Relaxed structures from a DFT study of interstitial N at the threading edge (a-type) dislocation in AlN (P63mc)

They can include metastable forms and reference structures, such as a clean host or a free molecule. Learned potentials proposed many of the starting structures, and made any amorphous part.

The defect in the perfect supercell (Al336N337, charge +1, net moment 2 μB), relaxed in r2SCAN:
673
Lattice="17.088 -18.8346 0 20.1949 18.8346 0 0 0 9.9566" pbc="T T T"
N 16.662 -17.289 1.495
N 15.554 -14.35 1.902
N 18.697 -14.273 1.897
N 21.774 -14.337 1.897
N 10.873 -11.659 1.883
N 13.975 -11.654 1.885
N 17.093 -11.651 1.897
N 23.316 -11.651 1.888
N 20.225 -11.627 1.889
N 9.321 -8.969 1.883
N 12.427 -8.967 1.884
N 15.534 -8.966 1.887
N 18.646 -8.963 1.889
N 21.76 -8.956 1.885
N 24.862 -8.965 1.883
N 7.769 -6.279 1.884
N 10.875 -6.278 1.884
N 13.982 -6.277 1.884
N 17.089 -6.276 1.885
N 20.197 -6.274 1.884
N 23.306 -6.273 1.882
N 26.41 -6.278 1.88
N 29.514 -6.283 1.878
N 6.217 -3.59 1.887
N 9.324 -3.589 1.885
N 12.43 -3.588 1.884
N 15.536 -3.587 1.883
N 18.642 -3.586 1.882
N 21.748 -3.585 1.881
N 24.854 -3.586 1.879
N 27.958 -3.589 1.877
N 31.061 -3.597 1.875
N 35.68 -0.969 1.866
N 1.565 -0.881 1.902
N 4.672 -0.898 1.897
N 7.776 -0.898 1.889
N 10.88 -0.898 1.885
N 13.985 -0.897 1.883
N 17.089 -0.896 1.881
N 20.194 -0.895 1.88
N 23.299 -0.895 1.879
N 26.402 -0.896 1.877
N 29.503 -0.899 1.875
N 32.602 -0.909 1.872
N 3.203 1.802 1.897
N 6.258 1.802 1.889
N 9.34 1.796 1.886
N 12.437 1.794 1.883
N 15.539 1.794 1.881
N 18.642 1.795 1.88
N 21.746 1.795 1.879
N 24.848 1.796 1.878
N 27.946 1.796 1.876
N 31.03 1.798 1.871
N 34.089 1.786 1.866
N 7.783 4.49 1.888
N 10.883 4.486 1.884
N 13.986 4.484 1.881
N 17.091 4.485 1.88
N 20.196 4.485 1.879
N 23.3 4.486 1.879
N 26.405 4.487 1.878
N 29.511 4.488 1.879
N 32.624 4.485 1.883
N 9.329 7.178 1.884
N 12.432 7.174 1.881
N 15.538 7.174 1.879
N 18.643 7.174 1.879
N 21.749 7.176 1.879
N 24.855 7.176 1.88
N 27.961 7.176 1.88
N 10.877 9.865 1.881
N 13.981 9.86 1.879
N 17.09 9.862 1.879
N 20.196 9.864 1.879
N 23.303 9.866 1.881
N 26.409 9.865 1.881
N 15.529 12.542 1.876
N 18.643 12.551 1.879
N 21.749 12.555 1.882
N 24.857 12.554 1.883
N 17.072 15.211 1.871
N 20.197 15.247 1.883
N 23.304 15.238 1.885
N 17.548 -16.777 2.253
Al 13.972 -15.248 2.471
Al 20.234 -15.226 2.488
Al 12.421 -12.552 2.474
Al 15.522 -12.522 2.479
Al 18.681 -12.484 2.485
Al 21.77 -12.539 2.482
Al 10.873 -9.863 2.473
Al 13.978 -9.855 2.476
Al 23.311 -9.856 2.475
Al 26.414 -9.864 2.472
Al 17.09 -9.847 2.481
Al 20.211 -9.837 2.479
Al 9.323 -7.175 2.473
Al 12.428 -7.171 2.474
Al 15.535 -7.168 2.475
Al 18.644 -7.165 2.475
Al 21.754 -7.163 2.474
Al 24.857 -7.171 2.471
Al 27.96 -7.177 2.469
Al 4.669 -4.494 2.475
Al 7.774 -4.488 2.475
Al 10.879 -4.485 2.474
Al 13.984 -4.482 2.473
Al 17.089 -4.48 2.473
Al 20.196 -4.479 2.472
Al 23.301 -4.48 2.47
Al 26.404 -4.485 2.468
Al 29.505 -4.492 2.466
Al 34.124 -1.856 2.461
Al 3.131 -1.823 2.478
Al 6.232 -1.802 2.481
Al 9.332 -1.797 2.476
Al 12.434 -1.794 2.473
Al 15.538 -1.793 2.472
Al 18.642 -1.791 2.471
Al 21.746 -1.791 2.47
Al 24.849 -1.793 2.468
Al 27.949 -1.798 2.466
Al 31.044 -1.808 2.464
Al 35.47 0.746 2.5
Al 4.744 0.894 2.485
Al 7.801 0.895 2.479
Al 10.89 0.896 2.475
Al 13.989 0.897 2.472
Al 17.091 0.897 2.47
Al 20.194 0.898 2.469
Al 23.296 0.898 2.468
Al 26.395 0.897 2.467
Al 29.484 0.894 2.466
Al 32.542 0.883 2.461
Al 6.241 3.596 2.482
Al 9.337 3.589 2.476
Al 12.437 3.587 2.472
Al 15.539 3.587 2.47
Al 18.643 3.588 2.469
Al 21.747 3.588 2.468
Al 24.851 3.589 2.468
Al 27.954 3.589 2.467
Al 31.057 3.59 2.466
Al 7.781 6.284 2.477
Al 10.882 6.279 2.473
Al 13.986 6.277 2.47
Al 17.091 6.277 2.469
Al 20.196 6.277 2.469
Al 23.301 6.278 2.469
Al 26.406 6.279 2.469
Al 29.511 6.281 2.47
Al 12.429 8.966 2.47
Al 15.536 8.965 2.469
Al 18.643 8.965 2.469
Al 21.749 8.966 2.469
Al 24.855 8.968 2.47
Al 27.962 8.969 2.471
Al 13.975 11.649 2.468
Al 17.086 11.652 2.467
Al 20.196 11.653 2.47
Al 23.304 11.655 2.471
Al 26.412 11.656 2.472
Al 15.516 14.325 2.466
Al 18.639 14.338 2.466
Al 21.749 14.341 2.474
Al 20.19 17.033 2.471
Al 17.15 -14.968 2.616
Al 1.827 0.81 2.617
N 35.732 0.898 4.349
N 13.983 -15.241 4.367
N 20.205 -15.242 4.389
N 12.429 -12.555 4.374
N 15.535 -12.546 4.378
N 18.654 -12.538 4.386
N 21.756 -12.549 4.382
N 10.876 -9.865 4.372
N 13.982 -9.862 4.375
N 17.091 -9.86 4.38
N 20.201 -9.854 4.379
N 23.306 -9.861 4.375
N 26.411 -9.865 4.372
N 9.323 -7.175 4.373
N 12.429 -7.174 4.373
N 15.536 -7.173 4.374
N 18.643 -7.171 4.375
N 21.751 -7.169 4.373
N 24.855 -7.173 4.371
N 27.96 -7.177 4.369
N 4.665 -4.487 4.375
N 7.771 -4.486 4.374
N 10.878 -4.485 4.373
N 13.983 -4.484 4.373
N 17.089 -4.483 4.372
N 20.195 -4.482 4.371
N 23.301 -4.482 4.37
N 26.405 -4.485 4.368
N 29.509 -4.488 4.366
N 3.117 -1.799 4.377
N 6.222 -1.796 4.38
N 9.327 -1.795 4.375
N 12.432 -1.795 4.373
N 15.537 -1.794 4.371
N 18.642 -1.793 4.37
N 21.747 -1.792 4.369
N 24.851 -1.793 4.367
N 27.955 -1.796 4.365
N 31.059 -1.8 4.363
N 34.164 -1.803 4.357
N 4.684 0.897 4.386
N 7.782 0.895 4.379
N 10.883 0.895 4.374
N 13.986 0.896 4.371
N 17.09 0.897 4.37
N 20.195 0.898 4.369
N 23.299 0.898 4.368
N 26.402 0.897 4.367
N 29.505 0.894 4.365
N 32.609 0.891 4.357
N 6.225 3.589 4.382
N 9.329 3.587 4.376
N 12.433 3.587 4.372
N 15.538 3.587 4.37
N 18.643 3.588 4.369
N 21.748 3.588 4.368
N 24.854 3.589 4.367
N 27.96 3.588 4.367
N 31.067 3.587 4.367
N 7.773 6.28 4.377
N 10.878 6.278 4.372
N 13.984 6.277 4.37
N 17.09 6.278 4.369
N 20.196 6.279 4.368
N 23.302 6.279 4.368
N 26.409 6.279 4.369
N 29.516 6.279 4.37
N 12.428 8.967 4.37
N 15.536 8.968 4.368
N 18.643 8.969 4.368
N 21.75 8.97 4.369
N 24.857 8.97 4.37
N 27.964 8.969 4.371
N 13.978 11.655 4.367
N 17.087 11.658 4.367
N 20.196 11.659 4.369
N 23.304 11.66 4.371
N 26.411 11.659 4.372
N 15.527 14.343 4.365
N 18.64 14.349 4.367
N 21.751 14.35 4.374
N 20.201 17.039 4.367
N 17.099 -15.194 4.464
N 1.606 0.878 4.464
Al 35.725 -0.929 4.948
Al 34.147 1.805 4.947
Al 17.105 -17.032 4.957
Al 15.507 -14.322 4.996
Al 18.685 -14.314 5.011
Al 21.771 -14.338 4.974
Al 10.87 -11.656 4.962
Al 23.315 -11.651 4.968
Al 13.975 -11.648 4.968
Al 17.091 -11.645 4.974
Al 20.212 -11.639 4.975
Al 9.32 -8.968 4.961
Al 12.426 -8.964 4.964
Al 15.535 -8.961 4.967
Al 18.646 -8.958 4.968
Al 21.757 -8.957 4.966
Al 24.861 -8.965 4.962
Al 7.77 -6.28 4.963
Al 10.876 -6.277 4.963
Al 13.982 -6.275 4.963
Al 17.089 -6.273 4.963
Al 20.197 -6.272 4.963
Al 23.305 -6.273 4.961
Al 26.409 -6.278 4.959
Al 29.513 -6.283 4.957
Al 6.221 -3.592 4.966
Al 9.327 -3.589 4.964
Al 12.431 -3.587 4.963
Al 15.537 -3.585 4.962
Al 18.642 -3.584 4.961
Al 21.748 -3.584 4.96
Al 24.853 -3.586 4.958
Al 27.956 -3.59 4.956
Al 31.06 -3.596 4.955
Al 1.565 -0.936 4.996
Al 4.675 -0.902 4.974
Al 7.78 -0.899 4.968
Al 10.883 -0.898 4.964
Al 13.986 -0.896 4.962
Al 17.09 -0.895 4.96
Al 20.194 -0.895 4.959
Al 23.298 -0.895 4.958
Al 26.401 -0.897 4.956
Al 29.503 -0.901 4.955
Al 32.606 -0.907 4.952
Al 3.162 1.812 5.011
Al 6.242 1.797 4.976
Al 9.337 1.795 4.967
Al 12.437 1.794 4.962
Al 15.539 1.794 4.96
Al 18.643 1.795 4.959
Al 21.746 1.795 4.958
Al 24.849 1.795 4.957
Al 27.95 1.795 4.956
Al 31.05 1.794 4.956
Al 7.783 4.489 4.968
Al 10.884 4.486 4.963
Al 13.987 4.484 4.96
Al 17.091 4.484 4.959
Al 20.195 4.485 4.958
Al 23.3 4.485 4.957
Al 26.404 4.486 4.957
Al 29.508 4.486 4.957
Al 32.611 4.489 4.96
Al 9.329 7.178 4.963
Al 12.433 7.174 4.96
Al 15.538 7.173 4.958
Al 18.643 7.173 4.958
Al 21.749 7.174 4.958
Al 24.854 7.175 4.958
Al 27.96 7.176 4.959
Al 10.877 9.865 4.96
Al 13.981 9.861 4.958
Al 17.089 9.861 4.957
Al 20.196 9.862 4.958
Al 23.303 9.863 4.96
Al 26.409 9.864 4.96
Al 15.53 12.546 4.957
Al 18.64 12.549 4.957
Al 21.75 12.55 4.961
Al 24.859 12.551 4.963
Al 17.079 15.23 4.956
Al 20.194 15.234 4.96
Al 23.31 15.235 4.968
N 32.614 -0.902 6.849
N 35.721 -0.926 6.83
N 34.147 1.8 6.83
N 17.08 -17.046 6.885
N 15.52 -14.339 6.88
N 18.664 -14.336 6.892
N 21.759 -14.345 6.875
N 10.874 -11.659 6.861
N 13.981 -11.657 6.868
N 17.09 -11.659 6.873
N 20.204 -11.651 6.873
N 23.309 -11.656 6.867
N 9.322 -8.969 6.861
N 12.428 -8.968 6.863
N 15.536 -8.968 6.866
N 18.644 -8.966 6.867
N 21.754 -8.964 6.865
N 24.859 -8.967 6.862
N 7.769 -6.279 6.862
N 10.875 -6.278 6.862
N 13.982 -6.278 6.863
N 17.089 -6.277 6.863
N 20.196 -6.276 6.862
N 23.304 -6.275 6.86
N 26.409 -6.278 6.858
N 29.515 -6.281 6.856
N 6.216 -3.588 6.866
N 9.323 -3.588 6.864
N 12.43 -3.588 6.862
N 15.536 -3.587 6.861
N 18.642 -3.586 6.86
N 21.748 -3.586 6.859
N 24.854 -3.586 6.857
N 27.959 -3.589 6.855
N 31.064 -3.592 6.853
N 1.556 -0.916 6.88
N 4.663 -0.897 6.874
N 7.772 -0.897 6.867
N 10.878 -0.897 6.863
N 13.984 -0.897 6.861
N 17.089 -0.896 6.86
N 20.195 -0.896 6.858
N 23.3 -0.895 6.857
N 26.404 -0.896 6.855
N 29.508 -0.899 6.853
N 3.132 1.805 6.892
N 6.227 1.796 6.873
N 9.33 1.795 6.865
N 12.434 1.794 6.862
N 15.538 1.794 6.859
N 18.642 1.795 6.858
N 21.747 1.795 6.857
N 24.851 1.796 6.856
N 27.954 1.795 6.855
N 31.055 1.794 6.853
N 7.776 4.487 6.867
N 10.88 4.485 6.862
N 13.985 4.484 6.86
N 17.09 4.485 6.858
N 20.196 4.485 6.857
N 23.301 4.486 6.857
N 26.406 4.486 6.857
N 29.512 4.485 6.857
N 32.619 4.484 6.861
N 9.326 7.176 6.863
N 12.431 7.174 6.86
N 15.537 7.174 6.858
N 18.643 7.175 6.857
N 21.749 7.176 6.857
N 24.855 7.176 6.858
N 27.962 7.176 6.859
N 10.877 9.865 6.859
N 13.982 9.862 6.857
N 17.089 9.863 6.857
N 20.196 9.865 6.858
N 23.303 9.866 6.859
N 26.41 9.866 6.86
N 15.532 12.549 6.855
N 18.641 12.553 6.857
N 21.749 12.556 6.861
N 24.857 12.555 6.862
N 17.082 15.234 6.853
N 20.194 15.243 6.861
N 23.305 15.245 6.868
Al 17.091 -15.212 7.422
Al 24.857 -7.172 7.45
Al 27.961 -7.177 7.447
Al 20.195 -4.48 7.45
Al 23.301 -4.481 7.449
Al 26.405 -4.485 7.447
Al 29.508 -4.49 7.445
Al 18.642 -1.792 7.449
Al 21.747 -1.792 7.448
Al 24.85 -1.793 7.446
Al 27.952 -1.797 7.444
Al 31.054 -1.802 7.441
Al 34.157 -1.813 7.436
Al 1.586 0.881 7.422
Al 17.091 0.898 7.449
Al 20.194 0.898 7.447
Al 23.298 0.898 7.446
Al 26.399 0.897 7.445
Al 29.499 0.894 7.442
Al 32.596 0.89 7.436
Al 35.673 0.864 7.371
Al 15.539 3.587 7.449
Al 18.643 3.588 7.447
Al 21.747 3.588 7.447
Al 24.852 3.588 7.446
Al 27.955 3.588 7.446
Al 31.058 3.588 7.446
Al 13.985 6.277 7.449
Al 17.09 6.277 7.447
Al 20.196 6.277 7.447
Al 23.301 6.278 7.447
Al 26.406 6.279 7.447
Al 29.512 6.28 7.448
Al 12.429 8.966 7.448
Al 15.535 8.966 7.447
Al 18.642 8.966 7.447
Al 21.749 8.967 7.448
Al 24.856 8.968 7.448
Al 27.962 8.969 7.449
Al 13.977 11.653 7.446
Al 17.086 11.653 7.446
Al 20.195 11.655 7.448
Al 23.304 11.656 7.45
Al 15.524 14.338 7.443
Al 18.637 14.34 7.446
Al 13.967 -15.246 7.455
Al 20.217 -15.235 7.483
Al 12.423 -12.553 7.452
Al 15.531 -12.541 7.469
Al 18.652 -12.534 7.47
Al 21.761 -12.547 7.461
Al 10.873 -9.864 7.451
Al 13.98 -9.858 7.455
Al 17.09 -9.856 7.458
Al 20.202 -9.852 7.457
Al 23.308 -9.859 7.454
Al 26.413 -9.864 7.451
Al 9.323 -7.175 7.451
Al 12.429 -7.172 7.452
Al 15.536 -7.17 7.453
Al 18.644 -7.168 7.454
Al 21.752 -7.168 7.452
Al 4.667 -4.49 7.454
Al 7.773 -4.487 7.453
Al 10.878 -4.484 7.452
Al 13.984 -4.483 7.451
Al 17.09 -4.481 7.451
Al 3.119 -1.806 7.469
Al 6.224 -1.798 7.458
Al 9.329 -1.796 7.454
Al 12.433 -1.794 7.452
Al 15.538 -1.793 7.45
Al 4.687 0.893 7.471
Al 7.784 0.895 7.457
Al 10.885 0.896 7.453
Al 13.987 0.897 7.45
Al 6.23 3.592 7.461
Al 9.332 3.588 7.455
Al 12.435 3.587 7.451
Al 7.777 6.282 7.455
Al 10.881 6.278 7.451
Al 26.412 11.657 7.451
Al 21.75 14.343 7.452
Al 20.19 17.028 7.455
N 35.639 0.844 9.238
N 17.093 -15.242 9.332
N 26.41 -9.866 9.35
N 24.855 -7.174 9.349
N 27.96 -7.177 9.347
N 20.195 -4.482 9.349
N 23.3 -4.482 9.348
N 26.404 -4.485 9.346
N 29.508 -4.49 9.344
N 15.537 -1.794 9.35
N 18.642 -1.793 9.348
N 21.747 -1.793 9.347
N 24.85 -1.794 9.345
N 27.953 -1.797 9.344
N 31.053 -1.803 9.341
N 34.152 -1.816 9.335
N 1.561 0.898 9.332
N 13.986 0.896 9.35
N 17.09 0.897 9.348
N 20.195 0.898 9.347
N 23.298 0.898 9.346
N 26.4 0.896 9.344
N 29.499 0.893 9.341
N 32.591 0.887 9.335
N 15.538 3.587 9.348
N 18.643 3.588 9.347
N 21.748 3.588 9.346
N 24.854 3.589 9.346
N 27.959 3.588 9.345
N 31.066 3.587 9.347
N 13.984 6.277 9.348
N 17.09 6.278 9.347
N 20.196 6.279 9.347
N 23.302 6.279 9.347
N 26.409 6.279 9.347
N 29.516 6.279 9.348
N 12.428 8.966 9.347
N 15.535 8.967 9.346
N 18.643 8.968 9.346
N 21.75 8.97 9.347
N 24.856 8.97 9.348
N 27.963 8.969 9.349
N 13.977 11.653 9.345
N 17.087 11.657 9.346
N 20.196 11.659 9.347
N 23.303 11.661 9.35
N 15.523 14.338 9.341
N 18.64 14.348 9.346
N 13.983 -15.255 9.359
N 20.203 -15.244 9.38
N 12.429 -12.559 9.352
N 15.538 -12.559 9.369
N 21.755 -12.552 9.36
N 18.647 -12.548 9.366
N 10.876 -9.866 9.351
N 13.983 -9.865 9.354
N 17.09 -9.863 9.358
N 20.199 -9.857 9.355
N 23.305 -9.862 9.353
N 9.323 -7.176 9.351
N 12.43 -7.175 9.352
N 15.536 -7.174 9.353
N 18.643 -7.172 9.353
N 21.75 -7.17 9.351
N 4.663 -4.484 9.354
N 7.771 -4.485 9.353
N 10.877 -4.485 9.352
N 13.983 -4.484 9.351
N 17.089 -4.483 9.35
N 3.107 -1.79 9.369
N 6.219 -1.795 9.358
N 9.326 -1.795 9.354
N 12.432 -1.795 9.351
N 4.672 0.896 9.366
N 7.779 0.895 9.355
N 10.882 0.895 9.352
N 6.222 3.59 9.36
N 9.328 3.587 9.354
N 12.433 3.587 9.35
N 7.773 6.28 9.354
N 10.878 6.277 9.35
N 26.411 11.66 9.35
N 21.748 14.352 9.351
N 20.19 17.046 9.359
Al 17.02 -17.081 9.589
Al 15.538 -14.354 9.944
Al 18.652 -14.339 9.947
Al 10.871 -11.658 9.939
Al 13.976 -11.655 9.942
Al 23.314 -11.652 9.945
Al 20.209 -11.645 9.946
Al 9.321 -8.969 9.939
Al 12.427 -8.966 9.941
Al 15.535 -8.963 9.944
Al 18.646 -8.96 9.944
Al 21.756 -8.959 9.942
Al 24.861 -8.965 9.94
Al 7.77 -6.28 9.941
Al 10.876 -6.278 9.941
Al 13.982 -6.275 9.941
Al 17.089 -6.273 9.941
Al 20.197 -6.272 9.94
Al 23.304 -6.273 9.939
Al 26.408 -6.278 9.937
Al 29.512 -6.284 9.935
Al 6.22 -3.591 9.943
Al 9.326 -3.589 9.942
Al 12.431 -3.587 9.941
Al 15.537 -3.585 9.94
Al 18.642 -3.584 9.939
Al 21.748 -3.584 9.938
Al 24.852 -3.586 9.936
Al 27.955 -3.591 9.934
Al 31.058 -3.598 9.931
Al 1.553 -0.893 9.944
Al 7.778 -0.899 9.945
Al 10.882 -0.897 9.942
Al 13.986 -0.896 9.94
Al 17.09 -0.895 9.938
Al 20.194 -0.895 9.937
Al 23.298 -0.895 9.936
Al 26.4 -0.897 9.934
Al 29.5 -0.901 9.931
Al 32.6 -0.91 9.923
Al 35.697 -0.925 9.909
Al 3.123 1.795 9.947
Al 6.236 1.797 9.946
Al 9.335 1.794 9.943
Al 12.436 1.794 9.94
Al 15.539 1.794 9.938
Al 18.643 1.795 9.937
Al 21.746 1.795 9.936
Al 24.848 1.795 9.935
Al 27.947 1.794 9.933
Al 31.041 1.793 9.928
Al 34.136 1.779 9.909
Al 7.782 4.489 9.945
Al 10.884 4.485 9.941
Al 13.987 4.484 9.938
Al 17.091 4.484 9.937
Al 20.195 4.485 9.936
Al 23.3 4.485 9.936
Al 26.404 4.486 9.935
Al 29.508 4.487 9.936
Al 32.614 4.485 9.939
Al 9.329 7.177 9.941
Al 12.432 7.174 9.938
Al 15.537 7.173 9.937
Al 18.643 7.173 9.936
Al 21.749 7.174 9.936
Al 24.854 7.175 9.937
Al 27.959 7.176 9.937
Al 10.876 9.864 9.938
Al 13.981 9.86 9.936
Al 17.089 9.861 9.936
Al 20.196 9.862 9.936
Al 23.302 9.864 9.938
Al 26.409 9.865 9.938
Al 15.528 12.544 9.933
Al 18.64 12.548 9.935
Al 21.749 12.552 9.938
Al 24.858 12.552 9.94
Al 17.074 15.224 9.928
Al 20.192 15.238 9.939
Al 23.305 15.239 9.942
Al 21.768 -14.341 9.955
Al 17.092 -11.649 9.951
Al 4.673 -0.9 9.951
